Calculated properties

r2SCAN meta-GGA predicts that rubidium iron chloride (RbFeCl3) (P6_3/mmc) has a calculated density of 3.18 g/cc and a cohesive energy of 3.47 eV per atom.

r2SCAN+rVV10 gives HgBaOSe (P6_3mc) a calculated density of 7.13 g/cc, an energy relative to the most stable decomposition products of 78 meV atom⁻¹ and a cohesive energy of 3.73 eV per atom.

r2SCAN meta-GGA predicts that zirconium vanadium hydride (Zr2VH6) (P4/nmm) has a calculated density of 5.45 g/cc, an energy relative to the most stable decomposition products of 30 meV atom⁻¹, a cohesive energy of 3.83 eV per atom and an electronic density of states at the Fermi level N(EF) of 0.20 per eV per atom.

r2SCAN meta-GGA predicts that the Co-Ga compound Co3Ga (Pm-3m) has a calculated density of 8.82 g/cc, an energy relative to the most stable decomposition products of 104 meV atom⁻¹, a cohesive energy of 4.25 eV per atom and an electronic density of states at the Fermi level N(EF) of 1.11 per eV per atom.

r2SCAN+rVV10 gives rubidium antimonide (RbSb) (P3_121) a calculated density of 3.92 g/cc, an energy relative to the most stable decomposition products of 74 meV atom⁻¹ and a cohesive energy of 2.31 eV per atom. As measured, RbSb (P212121) has a density of 4.08 g/cm³ (X-ray).

r2SCAN+rVV10 predicts that Zr3N3ICl3 (P-1) has a calculated density of 4.13 g/cc, an energy relative to the most stable decomposition products of 32 meV atom⁻¹ and a cohesive energy of 5.72 eV per atom.

r2SCAN meta-GGA gives Be2AlF7 (C2/m) a calculated density of 2.14 g/cc, an energy relative to the most stable decomposition products of 33 meV atom⁻¹ and a cohesive energy of 5.35 eV per atom.

r2SCAN meta-GGA predicts that rhodium platinum bismuth antimonide (RhPtBi3Sb) (C2/m) (without spin polarization) has a calculated density of 11.16 g/cc, a cohesive energy of 3.64 eV per atom and an electronic density of states at the Fermi level N(EF) of 0.462 per eV per atom.